Calculated properties

TaO$_{2}$ (110) [P4$_{2}$/mnm]/CaAgP (10-10) [P-62m] by r2SCAN+rVV10 → closest atomic contact across the interface 2.19 Å, interface dipole potential step ΔV 1.71 eV
Pb (110) [Fm-3m]/As$_{2}$Se$_{3}$ (010) [P2$_{1}$/c] by r2SCAN+rVV10 → closest atomic contact across the interface 3.13 Å, interface dipole potential step ΔV -0.556 eV
Ta$_{4}$AlC$_{3}$ (0001) [P6$_{3}$/mmc]/Cu$_{2}$O (111) [Pn-3m] by r2SCAN+rVV10 → closest atomic contact across the interface 2.01 Å, interface dipole potential step ΔV 0.543 eV
BaTiO$_{3}$ (100) [P4mm]/CuInSe$_{2}$ (110) [I-42d], coincidence cell 2 by r2SCAN+rVV10 → closest atomic contact across the interface 2.11 Å
TaB (010) [Cmcm]/Ge$_{2}$Sb$_{2}$Te$_{5}$ (0001) [P-3m1] by r2SCAN+rVV10 → closest atomic contact across the interface 2.76 Å, interface dipole potential step ΔV 0.134 eV
Ni$_{3}$Si (110) [Pm-3m]/MgO (100) [Fm-3m] by r2SCAN+rVV10 → closest atomic contact across the interface 1.95 Å, interface dipole potential step ΔV 1.29 eV
TaSi$_{2}$ (0001) [P6$_{4}$22]/BaSiO$_{3}$ (001) [P2$_{1}$2$_{1}$2$_{1}$] by r2SCAN+rVV10 → closest atomic contact across the interface 1.90 Å, interface dipole potential step ΔV 3.27 eV
YSi$_{2}$ (10-10) [P6/mmm]/Mg$_{3}$P$_{2}$ (110) [Ia-3], coincidence cell 2 by r2SCAN+rVV10 → closest atomic contact across the interface 2.31 Å, interface dipole potential step ΔV 1.14 eV
LiGa (111) [Fd-3m]/SiS$_{2}$ (100) [Ibam] by r2SCAN+rVV10 → closest atomic contact across the interface 2.45 Å, interface dipole potential step ΔV -0.445 eV
Na (110) [Im-3m]/TiO$_{2}$ (101) [I4$_{1}$/amd] by r2SCAN+rVV10 → closest atomic contact across the interface 2.22 Å, interface dipole potential step ΔV -2.06 eV
Ca (111) [Fm-3m]/K$_{2}$PtS$_{2}$ (011) [Immm] by r2SCAN+rVV10 → closest atomic contact across the interface 2.73 Å, interface dipole potential step ΔV 1.31 eV
BaAg$_{2}$ (011) [Imma]/Y$_{2}$SiO$_{5}$ (10-1) [C2/c] by r2SCAN+rVV10 → closest atomic contact across the interface 2.59 Å, interface dipole potential step ΔV -0.973 eV
Pm-3m Cu3Au(111) on R-3c Al2O3(01-12) by r2SCAN+rVV10 → closest atomic contact across the interface 2.09 Å, interface dipole potential step ΔV 0.921 eV
PdSi (111) [Pnma]/CaO (100) [Fm-3m], coincidence cell 2 by r2SCAN+rVV10 → closest atomic contact across the interface 1.74 Å, interface dipole potential step ΔV 3.22 eV
P4/mmm PdHg(101) on I41/a BaWO4(101) by r2SCAN+rVV10 → closest atomic contact across the interface 2.55 Å, interface dipole potential step ΔV 1.45 eV
P-3m1 Ta2C(01-11) on Pnma SrHfO3(010) by r2SCAN+rVV10 → closest atomic contact across the interface 2.03 Å, interface dipole potential step ΔV 1.81 eV
NdZn (100) [Pm-3m]/MgO (100) [Fm-3m] by r2SCAN+rVV10 → closest atomic contact across the interface 2.03 Å, interface dipole potential step ΔV 1.75 eV
Pd$_{7}$Se$_{4}$ (010) [P2$_{1}$2$_{1}$2]/TiS$_{2}$ (0001) [P-3m1] by r2SCAN+rVV10 → closest atomic contact across the interface 2.29 Å, interface dipole potential step ΔV -1.29 eV
Au (111) [Fm-3m]/Cu$_{2}$MgSiSe$_{4}$ (010) [Pmn2$_{1}$] by r2SCAN+rVV10 → closest atomic contact across the interface 2.59 Å, interface dipole potential step ΔV 0.578 eV
TaB$_{2}$ (10-11) [P6/mmm]/Li$_{2}$O (111) [Fm-3m] by r2SCAN+rVV10 → closest atomic contact across the interface 2.03 Å, interface dipole potential step ΔV 2.88 eV
MoO$_{2}$ (10-1) [P2$_{1}$/c]/MgPdF$_{6}$ (01-12) [R-3] by r2SCAN+rVV10 → closest atomic contact across the interface 1.86 Å, interface dipole potential step ΔV -1.70 eV
TaN (100) [Fm-3m]/Cu$_{3}$VSe$_{4}$ (110) [P-43m] by r2SCAN+rVV10 → closest atomic contact across the interface 1.96 Å, interface dipole potential step ΔV -0.838 eV
P63/mmc C(0001) on P42/mnm GeO2(100) by r2SCAN+rVV10 → closest atomic contact across the interface 3.17 Å, interface dipole potential step ΔV -1.51 eV
Al (110) [Fm-3m]/TlAsS$_{2}$ (001) [P2$_{1}$/c] by r2SCAN+rVV10 → closest atomic contact across the interface 2.24 Å, interface dipole potential step ΔV 0.231 eV